Simulation summary

rev-vdW-DF2 gives P adlayer on the Si-terminated Mo₅Si₃(110) surface (1.01 nm² cell) a work function for an areal density of 8.0 adsorbates per nm² of 5.05 eV, an average net Bader charge on each adsorbate at 8.0 nm^-2 of -0.64 e, a work function for an areal density of 11.9 adsorbates per nm² of 4.97 eV, an average net Bader charge on each adsorbate at 11.9 nm^-2 of -0.35 e, a work function for an areal density of 13.9 adsorbates per nm² of 4.84 eV and an average net Bader charge on each adsorbate at 13.9 nm^-2 of -0.31 e.
rev-vdW-DF2 gives an adlayer of atomic F on Si-terminated TaSi2(10-12) (1.53 nm² cell) (remark: the surface itself rearranges) a work function for an areal density of 9.8 adsorbates per nm² of 6.11 eV, an average net Bader charge on each adsorbate at 9.8 nm^-2 of -0.85 e, a work function for an areal density of 11.8 adsorbates per nm² of 6.13 eV and an average net Bader charge on each adsorbate at 11.8 nm^-2 of -0.84 e.
rev-vdW-DF2 predicts that CH₃C adlayer/β-Mo₂N(001) (Mo/N-terminated) (1.08 nm² cell) (remark: a forced packing, past saturation) has a work function for an areal density of 10.2 adsorbates per nm² of 2.86 eV and an average net Bader charge on each adsorbate at 10.2 nm^-2 of -0.59 e.
r²SCAN+rVV10 gives an inhibitor layer of butanal (bound by butanal → C4H7O* + H*) on clean (001) surface of C54-TiSi₂ (1.57 nm² cell, 0.6 molecules per nm²) (remark: the slab has a lower form) a Φ of 3.63 eV.